Computed values

sodium antimony disulfide, film, in (001) orientation,, about 11 Å thick by GW (G0W0 from r2SCAN) => calculated band gap 1.46 eV
MgScGa in P63/mmc by DFT-HSE06 => calculated band gap 0.00 eV
Cd3MgTe4(010) surface in Cm, 6.9 Å film by DFT-HSE06 => calculated band gap 2.76 eV
Ag3Cu3Sn2 in Pmm2 by DFT-HSE06 => calculated band gap 0.00 eV
YZrZn2, (110) film, about 7 Å thick (on the ordered crystal's own axes) by HSEsol => calculated band gap 0.00 eV
Mg2Se2Te3Zn3 in R3m by DFT (LDA) => calculated band gap 0.69 eV
Cl4CsI2KTe in I-4m2 by DFT (LDA) => calculated band gap 1.64 eV
Cd3Se2Te3Zn2 in Imm2 by HSE12s => calculated band gap 1.54 eV
As2La3S(10-10) surface in P-3m1, 11.1 Å film by DFT-r2SCAN => calculated band gap 0.00 eV
PtTi2, film, in (100) orientation,, about 8 Å thick, with Ag for the outermost Pt by DFT-HSE06 => calculated band gap 0.00 eV
AgInMg2S4(010) surface in Cm, 6.1 Å film by DFT-HSE06 => calculated band gap 2.08 eV
Sb2Zn in P2_1/c by vdW-DF2 => calculated band gap 0.26 eV
silver sulfide(100) surface in P2_12_12_1, 8.8 Å film by DFT-HSE06 => calculated band gap 2.24 eV; vs experimental value: bulk Ag2S (P21/c): band gap 1.03 eV
nickel metavanadate in C2/c by DFT-HSE06 (remark: doubtful: two programs disagree under PBEsol) => calculated band gap 4.09 eV
ClSbTe in P3m1, free-standing 2D crystal, 1 layer by TASK => calculated band gap 2.36 eV
CdSe2Te2Zn3(010) surface in Cm, 10.5 Å film by DFT-HSE06 => calculated band gap 2.41 eV
TiNbV in P4/nmm, (110) surface, 6.7 Å film by DFT (LDA) => calculated band gap 0.00 eV
copper germanium selenide in Cmc2_1 by r2SCANh => calculated band gap 0.76 eV; vs experimental value: Cu2GeSe3 (Imm2): band gap 0.78 eV (direct)
Cu2Si2Y, film, in (100) orientation,, about 8 Å thick, with Ag for the outermost Cu by DFT-HSE06 => calculated band gap 0.00 eV
PS2 in P-3m1 by PBEsol+D3(BJ) => calculated band gap 0.00 eV
As4GeSiZn2 in I-4 by WC => calculated band gap 0.52 eV
MoTaW, film, in (100) orientation,, about 13 Å thick, with Nb for the outermost Mo by HSEsol+SOC => calculated band gap 0.00 eV
Fe2LiP2 in Fmmm by DFT-PBEsol => calculated band gap 0.00 eV
HfInSc2 in P4/mmm by HSE03+SOC => calculated band gap 0.00 eV